{"formula": "rhombohedral TeSeO6", "sg": "No. 148", "xc": "DFT-PBEsol", "remark": "doubtful", "mean electronic dielectric constant ε_∞": 6.475, "isotropically averaged refractive index n(λ → ∞)": 2.545}
{"formula": "orthorhombic LiTlCl2", "sg": "No. 63", "case": "biaxially strained by -3% in the (010) plane", "xc": "DFT-PBEsol", "mean electronic dielectric constant ε_∞": 3.910, "isotropically averaged refractive index n(λ → ∞)": 1.977}
{"formula": "SrInP", "sg": "P3m1", "case": "on the lattice of SrInAs", "xc": "DFT-PBEsol", "remark": "doubtful", "mean electronic dielectric constant ε_∞": 13.29, "isotropically averaged refractive index n(λ → ∞)": 3.645}
{"formula": "rhombohedral Th2N2ClF", "sg": "No. 160", "xc": "DFT-PBEsol", "mean electronic dielectric constant ε_∞": 5.258, "isotropically averaged refractive index n(λ → ∞)": 2.293, "n_e − n_o": -0.252}
{"formula": "PbSiO3", "sg": "Pm-3m", "case": "-3% biaxial strain in the (001) plane", "experiment": "unstrained PbSiO3 (alamosite, P2/c): size of the birefringence = 0.021 (single crystal, at 589 nm); unstrained PbSiO3 (phase not stated): refractive index = 2.01", "xc": "DFT-r2SCAN", "mean electronic dielectric constant ε_∞": 5.468, "isotropically averaged refractive index n(λ → ∞)": 2.338, "n_e − n_o": -0.028}
{"formula": "monoclinic Cs6B2SO5", "sg": "No. 6", "xc": "DFT-r2SCAN", "mean electronic dielectric constant ε_∞": 2.403, "isotropically averaged refractive index n(λ → ∞)": 1.550}
{"formula": "orthorhombic K2Au2Se3S", "sg": "No. 38", "xc": "DFT-r2SCAN", "mean electronic dielectric constant ε_∞": 6.849, "isotropically averaged refractive index n(λ → ∞)": 2.617}
{"formula": "RbScTe2", "sg": "R-3m", "case": "-1% uniaxial strain along [1-100]", "xc": "DFT-PBEsol", "remark": "doubtful", "mean electronic dielectric constant ε_∞": 8.448, "isotropically averaged refractive index n(λ → ∞)": 2.907}